Relaxed structures from a DFT study of interstitial Si in MgZnO2 (Pmc21)

They can include metastable forms and reference structures, such as a clean host or a free molecule. Learned potentials proposed many of the starting structures, and made any amorphous part.

A periodic cell (Mg40O80SiZn40, charge +2), relaxed in r2SCAN with forces of up to 0.15 eV/Å left:
161
Lattice="13.0582 0 0 6.5291 5.614 -10.3053 6.5291 11.228 5.1527" pbc="T T T"
Zn 11.428 7.247 -7.869
Mg 6.53 4.658 -7.753
Mg 16.32 4.659 -7.752
Mg 9.788 4.605 -7.742
Mg 13.063 4.601 -7.737
Zn 8.177 7.454 -7.747
Zn 14.681 7.459 -7.743
Zn 17.958 7.486 -7.741
Mg 16.344 10.269 -7.735
Mg 19.573 10.27 -7.735
O 11.44 9.4 -7.613
Mg 9.679 10.4 -7.321
Mg 13.189 10.407 -7.27
O 6.535 6.537 -7.164
O 16.323 6.537 -7.161
O 16.319 12.141 -7.157
O 19.593 12.143 -7.159
O 9.793 6.5 -7.129
O 13.065 6.497 -7.13
O 14.753 9.325 -7.109
O 21.172 9.328 -7.126
O 17.959 9.364 -7.144
O 13.055 12.299 -6.983
O 22.858 12.286 -7.003
Zn 4.9 3.749 -5.176
Zn 8.154 3.742 -5.172
Zn 14.699 3.74 -5.174
Mg 9.777 6.511 -5.158
Mg 13.079 6.509 -5.158
Mg 6.519 6.566 -5.2
Mg 16.337 6.561 -5.196
Zn 17.954 9.355 -5.151
Mg 16.333 12.18 -5.179
Mg 19.579 12.179 -5.182
Zn 14.642 14.924 -5.197
Zn 17.956 14.938 -5.189
Zn 21.267 14.919 -5.198
Zn 24.481 15.035 -5.164
Zn 11.421 3.736 -5.127
Zn 8.064 9.29 -5.134
Zn 14.803 9.28 -5.118
Mg 13.045 12.279 -5.032
Mg 22.866 12.266 -5.049
Zn 11.425 9.265 -4.896
O 13.055 10.286 -4.762
O 9.803 10.284 -4.746
O 6.534 4.709 -4.602
O 16.321 4.704 -4.602
O 8.158 7.435 -4.564
O 11.428 7.405 -4.592
O 14.698 7.427 -4.556
O 17.957 7.47 -4.571
O 14.725 13.074 -4.563
O 17.957 13.059 -4.583
O 21.192 13.067 -4.568
O 13.072 15.953 -4.569
O 22.832 15.956 -4.57
O 9.778 4.664 -4.515
O 13.071 4.661 -4.523
O 16.338 10.316 -4.541
O 19.578 10.313 -4.55
O 11.421 13.171 -4.52
O 16.279 15.767 -4.545
O 19.633 15.759 -4.54
Zn 4.888 1.615 -2.914
Mg 16.338 4.644 -2.651
Mg 6.511 4.651 -2.652
Mg 9.753 10.236 -2.676
Mg 13.099 10.238 -2.681
Zn 8.13 1.882 -2.606
Zn 11.426 1.875 -2.561
Zn 14.716 1.877 -2.61
Mg 13.08 4.628 -2.554
Zn 8.132 7.441 -2.576
Zn 11.423 7.395 -2.555
Zn 14.718 7.434 -2.566
Zn 17.954 7.479 -2.586
Mg 16.34 10.284 -2.569
Mg 19.568 10.283 -2.576
Zn 14.74 13.115 -2.595
Zn 17.955 13.1 -2.603
Zn 21.174 13.107 -2.598
Mg 9.766 4.629 -2.546
Zn 11.421 13.121 -2.54
O 4.896 3.555 -2.405
O 11.428 9.344 -2.166
O 9.767 12.101 -2.119
O 13.086 12.104 -2.127
O 11.424 3.764 -1.97
O 9.773 6.511 -1.973
O 13.073 6.507 -1.973
O 8.146 9.34 -2.046
O 14.703 9.337 -2.047
O 17.954 9.352 -1.988
O 16.335 12.147 -1.965
O 19.573 12.145 -1.97
O 11.425 15.001 -2.012
O 14.676 14.975 -1.99
O 17.953 14.971 -1.964
O 21.235 14.969 -1.993
O 8.091 3.762 -1.923
O 14.753 3.759 -1.931
O 6.501 6.485 -1.936
O 16.352 6.48 -1.938
Zn 4.955 2.869 -0.65
Mg 9.751 12.148 -0.151
Mg 13.102 12.148 -0.156
Mg 3.162 0.717 -0.084
Mg 6.641 0.709 -0.069
Zn 11.428 9.347 -0.118
Mg 9.794 0.984 -0.005
Mg 13.06 0.98 -0.006
Zn 8.148 3.732 0.041
Zn 14.695 3.72 0.027
Zn 11.427 3.761 0.002
Mg 9.784 6.578 0
Mg 13.073 6.575 -0.001
Mg 6.529 6.73 0.015
Mg 16.341 6.715 0.014
Zn 8.158 9.386 -0.042
Zn 14.695 9.38 -0.041
Zn 17.953 9.445 0.001
Mg 16.324 12.216 -0.001
Mg 19.583 12.215 -0.006
O 11.428 13.015 0.323
O 4.898 1.285 0.501
O 11.43 7.482 0.533
O 9.819 10.301 0.505
O 13.039 10.302 0.507
O 1.694 1.855 0.565
O 8.104 1.86 0.569
O 11.428 1.887 0.577
O 9.756 4.696 0.599
O 13.104 4.694 0.599
O 8.187 7.523 0.59
O 14.679 7.512 0.584
O 17.96 7.584 0.629
O 16.298 10.345 0.584
O 19.61 10.345 0.584
O 14.661 13.087 0.565
O 17.954 13.09 0.611
O 21.247 13.085 0.561
Si 4.936 4.269 1.044
O 3.428 4.982 0.956
O 6.425 5.015 0.992
Zn 11.426 7.477 2.534
Mg 9.795 10.223 2.476
Mg 13.053 10.231 2.479
Zn 8.161 7.513 2.584
Zn 14.692 7.514 2.579
Zn 4.901 7.569 2.623
Mg 16.311 10.321 2.56
Mg 19.595 10.319 2.56
O 8.162 9.399 3.129
O 11.426 9.356 3.115
O 14.687 9.399 3.126
O 9.803 12.1 3.104
O 13.039 12.11 3.118
O 17.952 9.459 3.161
O 16.292 12.193 3.178
O 19.613 12.191 3.178

A periodic cell (Mg40O80SiZn40, charge +4), relaxed in r2SCAN:
161
Lattice="13.0582 0 0 6.5291 5.614 -10.3053 6.5291 11.228 5.1527" pbc="T T T"
Mg 13.055 10.254 -7.944
Mg 9.726 4.679 -7.728
Mg 13.058 4.661 -7.701
Mg 16.391 4.68 -7.726
Zn 8.204 7.513 -7.721
Zn 11.422 7.476 -7.735
Zn 14.692 7.478 -7.735
Zn 17.913 7.51 -7.719
Mg 9.776 10.298 -7.739
Mg 16.336 10.297 -7.739
Mg 19.586 10.298 -7.705
O 13.054 12.111 -7.27
O 11.44 9.387 -7.243
O 14.671 9.389 -7.244
O 9.776 6.528 -7.117
O 13.057 6.543 -7.148
O 16.337 6.529 -7.117
O 17.96 9.359 -7.136
O 21.212 9.361 -7.133
O 16.293 12.169 -7.123
O 19.584 12.163 -7.107
O 22.874 12.169 -7.124
O 6.528 6.374 -6.95
Si 6.528 4.756 -6.707
Zn 14.835 15.092 -5.396
Zn 24.339 15.095 -5.393
Mg 13.058 12.129 -5.325
Zn 11.454 3.76 -5.155
Zn 14.66 3.759 -5.153
Mg 9.822 6.624 -5.15
Mg 13.059 6.604 -5.172
Mg 16.296 6.624 -5.15
Zn 11.435 9.393 -5.235
Zn 14.682 9.396 -5.235
Mg 16.284 12.253 -5.163
Mg 22.891 12.253 -5.164
Zn 17.983 14.993 -5.158
Zn 21.197 14.991 -5.159
Zn 8.188 9.444 -5.142
Zn 17.934 9.443 -5.147
Mg 19.588 12.218 -5.146
O 6.528 4.664 -5.032
Mg 6.531 6.734 -4.822
O 13.059 15.834 -4.844
Zn 4.78 3.678 -4.605
Zn 8.281 3.679 -4.617
O 13.058 4.734 -4.555
O 11.444 7.533 -4.595
O 14.674 7.535 -4.597
O 17.896 7.551 -4.55
O 13.058 10.349 -4.595
O 19.589 10.343 -4.551
O 9.844 10.385 -4.568
O 16.276 10.384 -4.571
O 17.928 13.112 -4.564
O 21.249 13.112 -4.562
O 9.816 4.753 -4.525
O 16.3 4.752 -4.526
O 8.223 7.552 -4.548
O 11.563 13.22 -4.478
O 14.553 13.22 -4.476
O 16.326 15.922 -4.532
O 19.589 15.921 -4.514
O 22.848 15.924 -4.531
Mg 13.058 14.378 -3.617
Zn 11.443 1.876 -2.565
Zn 14.669 1.877 -2.563
Mg 13.055 4.679 -2.574
Zn 8.24 7.528 -2.553
Zn 11.46 7.531 -2.608
Zn 14.653 7.529 -2.61
Zn 17.878 7.525 -2.556
Mg 9.772 10.254 -2.596
Mg 13.058 10.266 -2.636
Mg 16.345 10.251 -2.6
Mg 19.588 10.305 -2.578
Zn 18.008 13.143 -2.596
Zn 21.168 13.146 -2.594
Zn 4.879 1.754 -2.513
Zn 8.176 1.756 -2.518
Mg 9.881 4.71 -2.527
Mg 16.233 4.71 -2.529
Zn 14.815 12.85 -2.524
Zn 11.299 12.852 -2.527
O 4.844 3.718 -2.148
O 8.21 3.719 -2.149
O 6.53 6.545 -2.145
O 11.753 15.159 -2.135
O 14.362 15.159 -2.134
O 11.452 3.745 -1.957
O 14.661 3.747 -1.96
O 9.838 6.567 -1.975
O 13.056 6.554 -1.978
O 16.277 6.567 -1.978
O 8.15 9.389 -2.004
O 11.432 9.417 -2.012
O 14.685 9.416 -2.016
O 17.968 9.388 -2.004
O 13.057 12.23 -2.007
O 19.588 12.178 -1.965
O 17.895 15.01 -1.983
O 21.28 15.011 -1.981
Mg 6.525 4.626 -1.933
O 9.706 12.134 -1.937
O 16.41 12.131 -1.941
Mg 6.527 6.689 -0.107
Mg 3.241 0.946 0.005
Mg 6.529 0.933 0.025
Mg 9.815 0.948 0.004
Mg 13.058 0.919 -0.014
Zn 4.759 3.689 -0.017
Zn 8.288 3.689 -0.019
Zn 11.47 3.727 0.029
Zn 14.639 3.731 0.022
Mg 9.833 6.591 -0.012
Mg 13.056 6.579 0.002
Mg 16.284 6.592 -0.015
Zn 11.44 9.348 -0.026
Zn 14.681 9.348 -0.031
Zn 8.161 9.392 -0.021
Zn 17.957 9.392 -0.021
Mg 13.058 12.146 0.003
Mg 9.744 12.166 0.034
Mg 16.374 12.165 0.031
Mg 19.588 12.21 0.008
O 6.524 4.692 0.234
O 8.173 7.48 0.494
O 17.942 7.481 0.495
O 1.605 1.835 0.629
O 11.452 1.832 0.63
O 4.883 1.853 0.558
O 8.174 1.853 0.558
O 3.235 4.708 0.577
O 9.815 4.706 0.577
O 13.055 4.712 0.633
O 11.437 7.49 0.603
O 14.678 7.489 0.6
O 9.81 10.306 0.559
O 13.061 10.306 0.591
O 16.308 10.306 0.557
O 19.588 10.333 0.572
O 11.427 13.036 0.585
O 14.691 13.037 0.581
O 17.957 13.125 0.601
O 21.218 13.125 0.604
Zn 4.881 7.459 2.46
Zn 8.169 7.459 2.458
Mg 6.529 10.281 2.54
Mg 9.824 10.26 2.504
Mg 16.291 10.26 2.502
Zn 11.429 7.492 2.586
Zn 14.679 7.49 2.581
Mg 13.058 10.237 2.562
O 8.184 9.338 3.014
O 17.931 9.34 3.017
O 11.421 9.374 3.173
O 14.694 9.372 3.172
O 9.758 12.11 3.186
O 13.058 12.113 3.197
O 16.354 12.109 3.184
O 19.585 12.141 3.17

A periodic cell (Mg40O80SiZn40), relaxed in r2SCAN with forces of up to 0.12 eV/Å left:
161
Lattice="13.0582 0 0 6.5291 5.614 -10.3053 6.5291 11.228 5.1527" pbc="T T T"
Zn 11.432 7.455 -7.912
Mg 9.802 4.683 -7.759
Mg 13.051 4.68 -7.758
Zn 8.153 7.471 -7.759
Zn 14.7 7.475 -7.758
Mg 6.527 4.667 -7.743
Mg 16.323 4.669 -7.743
Zn 17.957 7.489 -7.738
O 11.43 9.595 -7.69
Mg 16.353 10.26 -7.731
Mg 19.556 10.26 -7.732
Mg 9.591 10.381 -7.384
Mg 13.263 10.385 -7.368
O 9.828 6.585 -7.158
O 13.029 6.581 -7.156
O 6.526 6.535 -7.14
O 16.326 6.536 -7.141
O 17.954 9.355 -7.109
O 16.323 12.136 -7.144
O 19.58 12.135 -7.144
O 14.8 9.303 -7.036
O 21.111 9.303 -7.045
O 13.084 12.268 -6.983
O 22.822 12.264 -6.989
Zn 4.897 3.75 -5.166
Zn 8.171 3.766 -5.182
Zn 11.429 3.773 -5.161
Zn 14.686 3.763 -5.181
Mg 6.515 6.581 -5.173
Mg 9.786 6.564 -5.181
Mg 13.067 6.561 -5.179
Mg 16.338 6.579 -5.174
Mg 16.333 12.19 -5.17
Mg 19.574 12.189 -5.168
Zn 14.659 14.957 -5.192
Zn 17.953 14.963 -5.196
Zn 21.244 14.951 -5.195
Zn 24.477 14.998 -5.159
Zn 8.056 9.307 -5.073
Zn 14.799 9.301 -5.063
Zn 17.953 9.354 -5.115
Mg 13.059 12.267 -5.043
Mg 22.85 12.264 -5.048
Zn 11.427 9.335 -4.859
O 9.784 10.302 -4.675
O 13.069 10.303 -4.676
O 6.539 4.713 -4.614
O 16.315 4.712 -4.612
O 11.427 7.46 -4.591
O 14.728 13.101 -4.56
O 17.954 13.094 -4.589
O 21.182 13.097 -4.56
O 16.299 15.842 -4.564
O 19.609 15.84 -4.563
O 13.062 15.933 -4.556
O 22.838 15.935 -4.557
O 9.791 4.712 -4.544
O 13.065 4.709 -4.544
O 8.161 7.436 -4.541
O 14.692 7.431 -4.538
O 17.955 7.469 -4.524
O 16.343 10.342 -4.513
O 19.566 10.34 -4.514
O 11.424 13.14 -4.506
Zn 4.892 1.627 -2.861
Mg 6.528 4.631 -2.659
Mg 16.32 4.629 -2.657
Zn 8.161 1.863 -2.616
Zn 11.428 1.871 -2.581
Zn 14.688 1.861 -2.616
Mg 9.774 4.634 -2.568
Mg 13.075 4.633 -2.568
Zn 8.134 7.443 -2.551
Zn 11.423 7.409 -2.554
Mg 9.749 10.264 -2.632
Mg 13.101 10.264 -2.631
Zn 14.743 13.143 -2.594
Zn 17.953 13.134 -2.604
Zn 21.171 13.143 -2.593
Zn 14.716 7.439 -2.546
Zn 17.952 7.488 -2.506
Mg 16.343 10.306 -2.541
Mg 19.565 10.305 -2.542
Zn 11.428 13.119 -2.525
O 4.895 3.556 -2.442
O 11.425 9.36 -2.146
O 9.758 12.134 -2.087
O 13.096 12.134 -2.088
O 8.124 3.738 -1.957
O 14.723 3.736 -1.959
O 11.424 3.755 -1.997
O 9.784 6.508 -1.964
O 13.062 6.507 -1.965
O 8.145 9.348 -2.045
O 14.704 9.347 -2.046
O 17.953 9.381 -1.999
O 16.338 12.184 -1.975
O 19.571 12.184 -1.977
O 11.425 15.003 -2.006
O 14.701 15.018 -2.006
O 17.955 15.017 -1.996
O 21.21 15.017 -2.004
O 6.522 6.46 -1.932
O 16.328 6.458 -1.93
Zn 4.911 3.155 -0.596
Mg 3.188 0.803 -0.101
Mg 6.609 0.8 -0.101
Zn 11.428 9.349 -0.105
Mg 9.744 12.155 -0.118
Mg 13.11 12.158 -0.118
Mg 9.803 0.953 -0.021
Mg 13.049 0.95 -0.022
Zn 8.143 3.725 0.044
Zn 11.427 3.738 -0.012
Zn 14.709 3.722 0.04
Mg 9.803 6.549 0.01
Mg 13.048 6.549 0.009
Mg 6.618 6.602 0.031
Mg 16.237 6.598 0.034
Zn 8.118 9.377 -0.038
Zn 14.735 9.375 -0.038
Mg 16.336 12.237 -0.013
Mg 19.574 12.233 -0.015
Zn 17.946 9.264 0.051
O 11.426 13.018 0.347
O 4.899 1.503 0.449
O 11.426 7.485 0.545
O 9.805 10.296 0.499
O 13.05 10.298 0.498
O 14.678 13.117 0.549
O 21.234 13.112 0.549
O 1.649 1.821 0.56
O 8.144 1.823 0.56
O 11.427 1.859 0.579
O 9.803 4.676 0.606
O 13.051 4.675 0.605
O 8.218 7.518 0.595
O 14.635 7.514 0.593
O 16.302 10.384 0.565
O 19.602 10.377 0.562
O 17.956 13.136 0.587
O 16.104 4.777 0.939
O 4.899 6.338 0.933
Si 4.907 4.656 0.995
O 6.763 4.789 0.954
Zn 11.424 7.476 2.544
Mg 9.788 10.223 2.471
Mg 13.063 10.224 2.469
Mg 16.329 10.289 2.527
Mg 19.579 10.287 2.526
Zn 4.897 7.534 2.586
Zn 8.164 7.51 2.588
Zn 14.682 7.508 2.586
O 8.158 9.399 3.133
O 11.426 9.362 3.108
O 14.692 9.398 3.131
O 9.786 12.092 3.084
O 13.061 12.095 3.084
O 17.954 9.41 3.176
O 16.316 12.159 3.163
O 19.593 12.156 3.163

A periodic cell (Mg40O80SiZn40, charge +3, atomic moments summing to 0.5 μB), relaxed in r2SCAN:
161
Lattice="13.0582 0 0 6.5291 5.614 -10.3053 6.5291 11.228 5.1527" pbc="T T T"
Mg 13.058 10.253 -7.946
Mg 9.727 4.679 -7.73
Mg 13.059 4.66 -7.705
Mg 16.39 4.677 -7.73
Zn 8.202 7.514 -7.724
Zn 11.425 7.476 -7.738
Zn 14.693 7.477 -7.739
Zn 17.912 7.512 -7.724
Mg 9.776 10.297 -7.743
Mg 16.337 10.297 -7.742
Mg 19.587 10.297 -7.712
O 13.055 12.109 -7.268
O 11.441 9.389 -7.244
O 14.672 9.389 -7.244
O 9.778 6.53 -7.121
O 13.059 6.542 -7.149
O 16.337 6.529 -7.121
O 17.961 9.363 -7.14
O 21.212 9.363 -7.139
O 16.293 12.168 -7.125
O 19.584 12.161 -7.112
O 22.874 12.167 -7.126
O 6.526 6.392 -6.953
Si 6.527 4.772 -6.71
Zn 14.833 15.091 -5.389
Zn 24.339 15.088 -5.396
Mg 13.057 12.128 -5.325
Zn 11.453 3.758 -5.159
Zn 14.66 3.757 -5.158
Mg 9.822 6.626 -5.157
Mg 13.059 6.603 -5.176
Mg 16.295 6.623 -5.157
Zn 8.191 9.446 -5.15
Zn 11.438 9.396 -5.239
Zn 14.68 9.397 -5.239
Zn 17.933 9.445 -5.152
Mg 19.59 12.217 -5.151
Mg 16.283 12.256 -5.165
Mg 22.893 12.255 -5.166
Zn 17.984 14.995 -5.163
Zn 21.2 14.992 -5.164
O 6.528 4.681 -5.036
Mg 6.531 6.744 -4.824
O 13.057 15.832 -4.842
Zn 4.774 3.679 -4.641
Zn 8.284 3.681 -4.649
O 13.058 4.734 -4.56
O 11.444 7.535 -4.6
O 14.674 7.535 -4.601
O 8.226 7.556 -4.55
O 17.893 7.554 -4.553
O 19.59 10.342 -4.558
O 9.845 10.387 -4.57
O 13.059 10.35 -4.592
O 16.276 10.386 -4.574
O 17.93 13.113 -4.571
O 21.248 13.112 -4.568
O 9.822 4.758 -4.526
O 16.294 4.755 -4.526
O 11.564 13.22 -4.479
O 14.554 13.218 -4.477
O 16.331 15.928 -4.535
O 19.592 15.922 -4.518
O 22.848 15.927 -4.535
Mg 13.06 14.376 -3.608
Zn 11.444 1.874 -2.57
Zn 14.672 1.877 -2.567
Mg 13.056 4.676 -2.582
Zn 8.242 7.524 -2.556
Zn 11.459 7.529 -2.614
Zn 14.651 7.528 -2.614
Zn 17.877 7.521 -2.561
Mg 16.346 10.248 -2.603
Mg 9.773 10.252 -2.598
Mg 13.057 10.264 -2.634
Mg 19.589 10.302 -2.586
Zn 18.006 13.142 -2.6
Zn 21.17 13.145 -2.596
Zn 4.88 1.761 -2.517
Zn 8.178 1.764 -2.524
Mg 9.88 4.707 -2.531
Mg 16.235 4.709 -2.531
Zn 11.296 12.847 -2.522
Zn 14.818 12.841 -2.52
O 4.842 3.72 -2.135
O 8.215 3.72 -2.132
O 6.53 6.548 -2.147
O 11.751 15.174 -2.133
O 14.365 15.176 -2.13
O 11.453 3.745 -1.965
O 14.661 3.748 -1.967
Mg 6.531 4.63 -1.953
O 13.055 6.549 -1.981
O 9.84 6.564 -1.976
O 16.274 6.567 -1.979
O 8.149 9.388 -2.006
O 11.431 9.414 -2.015
O 14.686 9.414 -2.02
O 17.97 9.386 -2.009
O 13.057 12.225 -2.005
O 19.588 12.172 -1.971
O 17.896 15.01 -1.988
O 21.278 15.011 -1.987
O 9.698 12.126 -1.939
O 16.419 12.122 -1.942
Mg 6.529 6.676 -0.112
Mg 6.532 0.935 0.021
Mg 9.814 0.948 -0.002
Mg 13.058 0.921 -0.019
Mg 3.243 0.95 0.002
Zn 4.762 3.693 -0.021
Zn 8.289 3.695 -0.021
Zn 11.469 3.728 0.018
Zn 14.64 3.729 0.015
Mg 9.83 6.59 -0.014
Mg 13.057 6.579 -0.003
Mg 16.284 6.59 -0.015
Zn 11.44 9.349 -0.029
Zn 8.167 9.39 -0.022
Zn 14.68 9.353 -0.034
Zn 17.955 9.39 -0.025
Mg 9.744 12.164 0.031
Mg 13.059 12.153 0.002
Mg 16.375 12.163 0.03
Mg 19.588 12.211 0.002
O 6.524 4.692 0.244
O 8.17 7.479 0.49
O 17.944 7.479 0.49
O 1.605 1.836 0.625
O 11.451 1.833 0.625
O 4.886 1.853 0.557
O 8.175 1.856 0.558
O 3.232 4.708 0.578
O 9.821 4.708 0.58
O 13.056 4.712 0.627
O 11.437 7.489 0.598
O 14.678 7.49 0.594
O 9.813 10.306 0.559
O 13.059 10.31 0.588
O 16.306 10.304 0.556
O 19.591 10.33 0.568
O 11.424 13.035 0.581
O 14.696 13.037 0.576
O 17.958 13.125 0.596
O 21.218 13.123 0.598
Zn 4.883 7.457 2.458
Zn 8.167 7.457 2.457
Mg 9.824 10.263 2.503
Mg 16.292 10.262 2.502
Mg 19.587 10.283 2.536
Zn 11.427 7.491 2.581
Zn 14.68 7.49 2.576
Mg 13.058 10.241 2.557
O 8.183 9.339 3.013
O 17.934 9.34 3.009
O 11.422 9.374 3.166
O 14.693 9.373 3.165
O 9.76 12.11 3.184
O 13.06 12.114 3.194
O 16.354 12.11 3.181
O 19.587 12.14 3.166

A periodic cell (Mg40O80SiZn40, charge +2), relaxed in r2SCAN with forces of up to 0.14 eV/Å left:
161
Lattice="13.0582 0 0 6.5291 5.614 -10.3053 6.5291 11.228 5.1527" pbc="T T T"
Zn 8.947 6.876 -8.417
Mg 9.927 4.405 -7.8
Mg 16.324 4.672 -7.763
Zn 11.64 7.478 -7.81
Zn 14.725 7.515 -7.766
Zn 17.793 7.582 -7.793
Mg 12.988 10.278 -7.764
Mg 19.431 10.355 -7.766
Mg 13.075 4.644 -7.743
Mg 6.541 4.767 -7.699
Mg 9.689 10.21 -7.673
Mg 16.237 10.316 -7.743
O 10.309 6.2 -7.187
O 11.359 9.321 -7.17
O 14.626 9.388 -7.174
O 13.026 12.147 -7.177
O 16.269 12.191 -7.189
O 13.187 6.514 -7.138
O 16.315 6.535 -7.135
O 17.858 9.419 -7.135
O 22.801 12.091 -7.123
O 19.549 12.168 -7.114
O 20.921 9.346 -6.936
O 19.356 6.764 -6.796
Si 7.691 7.683 -6.789
Mg 9.925 6.451 -5.286
Zn 8.162 3.723 -5.178
Zn 11.438 3.703 -5.185
Zn 4.876 3.752 -5.213
Zn 14.689 3.753 -5.196
Mg 13.068 6.561 -5.182
Mg 16.27 6.584 -5.171
O 8.133 7.483 -5.151
Zn 11.438 9.332 -5.169
Zn 14.651 9.368 -5.182
Mg 13.049 12.21 -5.191
Mg 16.276 12.222 -5.203
Zn 14.672 15.02 -5.218
Zn 17.978 14.975 -5.193
Zn 24.517 15.015 -5.156
Zn 17.856 9.377 -5.148
Mg 19.548 12.213 -5.144
Mg 22.861 12.227 -5.149
Zn 21.224 14.969 -5.146
Zn 8.121 9.586 -4.828
Mg 6.361 6.527 -4.743
O 9.794 4.659 -4.562
O 13.051 4.691 -4.59
O 16.327 4.714 -4.583
O 11.419 7.461 -4.588
O 14.662 7.498 -4.561
O 13.027 10.334 -4.594
O 16.254 10.359 -4.574
O 11.434 13.131 -4.593
O 17.909 13.107 -4.597
O 21.203 13.076 -4.572
O 14.665 13.151 -4.606
O 19.585 15.93 -4.57
O 22.862 15.938 -4.58
O 16.318 15.977 -4.606
O 6.527 4.638 -4.517
O 17.826 7.54 -4.462
O 9.828 10.336 -4.536
O 19.469 10.338 -4.49
O 13.084 16.013 -4.524
Zn 4.973 1.893 -2.715
Zn 14.693 1.858 -2.652
Zn 8.183 1.856 -2.611
Zn 11.416 1.856 -2.625
Mg 9.795 4.622 -2.603
Mg 13.045 4.643 -2.628
Mg 16.302 4.642 -2.62
Zn 11.447 7.463 -2.609
Zn 14.663 7.471 -2.579
Mg 13.058 10.274 -2.622
Mg 16.26 10.287 -2.602
Zn 17.974 12.983 -2.608
Zn 11.443 13.143 -2.598
Zn 14.664 13.124 -2.616
Zn 21.23 13.097 -2.568
Mg 6.516 4.564 -2.548
Zn 17.794 7.524 -2.49
Mg 9.838 10.305 -2.54
Mg 19.508 10.265 -2.524
Zn 8.184 7.447 -2.237
O 14.673 3.738 -2.058
O 6.494 6.523 -2.134
O 8.148 9.345 -2.14
O 4.856 3.727 -1.996
O 8.17 3.736 -1.99
O 11.424 3.737 -2.013
O 9.801 6.501 -1.992
O 13.041 6.498 -1.986
O 11.442 9.338 -2.038
O 14.663 9.349 -1.998
O 17.88 9.384 -1.959
O 13.061 12.148 -2.03
O 19.615 12.111 -1.983
O 9.824 12.171 -1.991
O 16.285 12.153 -2.001
O 18.065 14.822 -2.001
O 11.459 15.045 -2.033
O 14.7 15.037 -2.017
O 21.247 14.978 -2.026
O 16.26 6.476 -1.919
Mg 3.487 0.857 -0.411
Mg 13.111 0.975 -0.129
Zn 14.685 3.716 -0.088
Mg 6.455 6.533 -0.057
Zn 11.469 9.322 -0.059
Zn 8.125 9.369 -0.055
Mg 13.077 12.168 -0.063
Mg 6.6 0.948 -0.046
Mg 9.835 0.96 -0.032
Zn 4.836 3.725 -0.007
Zn 8.157 3.744 -0.006
Zn 11.421 3.744 -0.042
Mg 9.82 6.537 0.008
Mg 13.059 6.543 -0.024
Mg 16.265 6.511 0.05
Zn 14.674 9.336 -0.008
Zn 17.881 9.345 0.025
Mg 9.803 12.189 -0.008
Mg 16.307 12.165 -0.028
Mg 19.581 12.183 -0.021
O 1.843 1.757 0.14
O 8.123 7.447 0.434
O 9.786 10.255 0.437
O 4.927 1.826 0.506
O 19.563 10.282 0.524
O 11.458 13.103 0.48
O 21.213 13.094 0.514
O 8.208 1.868 0.56
O 11.494 1.859 0.572
O 6.489 4.68 0.553
O 9.796 4.68 0.597
O 13.075 4.657 0.595
O 17.911 7.442 0.561
O 11.432 7.453 0.573
O 14.66 7.461 0.603
O 13.046 10.308 0.575
O 16.282 10.306 0.615
O 14.688 13.081 0.559
O 17.94 13.058 0.557
O 3.202 4.632 0.671
Mg 9.783 10.193 2.4
Zn 8.1 7.488 2.495
Mg 13.056 10.273 2.545
Mg 19.558 10.255 2.501
Zn 4.841 7.462 2.569
Zn 11.405 7.503 2.563
Zn 14.661 7.493 2.586
Mg 16.307 10.266 2.585
O 9.86 12.089 2.837
O 17.949 9.348 3.146
O 8.144 9.368 3.082
O 11.405 9.385 3.126
O 13.07 12.148 3.142
O 19.581 12.124 3.076
O 14.674 9.364 3.167
O 16.331 12.141 3.163
